Computed values

Pb$_2$HfTiO$_6$ (Fm$\bar{3}$m), -1% biaxial strain in the (001) plane
functional: mBJ
mean electron effective mass: 1.09 m_e